Simulation summary

1. B2Co3Gd(10-11) surface (P6/mmm): DFT (r2SCAN) surface energy 2.2 J/m2
2. NaTaN2 (P2/c), (111) surface: DFT (r2SCAN) surface energy 0.9 J/m2
3. BaLiP(0001) surface (P63/mmc): r²SCAN+rVV10 surface energy 0.8 J/m2
4. PdS6Ta2(20-1) surface (C2/m): r²SCAN+rVV10 surface energy 0.2 J/m2
5. half-Heusler LiGaSn (F-43m), (111) surface: DFT (r2SCAN) surface energy 0.8 J/m2
6. AgK2P(100) surface (Cmcm): DFT (r2SCAN) surface energy 0.3 J/m2
7. La11O48SbY12(11-1) surface (Cm): DFT (r2SCAN) surface energy 0.8 J/m2
8. Mg8ZnN6 (C222), (111) surface: DFT (r2SCAN) (remark: perhaps lowered by a distortion) surface energy 0.9 J/m2
9. ErPRh(101) surface (Pnma): DFT (r2SCAN) surface energy 1.3 J/m2
10. full-Heusler Co2MnSb(331) surface: DFT (r2SCAN) surface energy 1.8 J/m2
11. MoRu3(10-10) surface (P-6m2): DFT (r2SCAN) surface energy 2.8 J/m2
12. Ge4Ni7(031) surface (Imm2), no spin: DFT (r2SCAN) surface energy 1.5 J/m2
13. AuTa2(201) surface (P42/mnm): DFT (r2SCAN) surface energy 2.6 J/m2
14. LiCa4B3N6 (Im-3m), (211) surface: DFT (r2SCAN) (remark: may be polar) surface energy 1.5 J/m2
15. AlMg8(30-1) surface (C2/m): r²SCAN+rVV10 surface energy 0.8 J/m2
16. Li2CaAu3 (P63/mmc), (20-23) surface: DFT (r2SCAN) surface energy 0.8 J/m2